First-principles data

Cs2SnPbBr6 (P4/mmm) was studied in DFT (PBEsol), where its energy of mixing from CsPbBr3 and CsSnBr3 in the Pm-3m structure equals 1.155 meV/atom.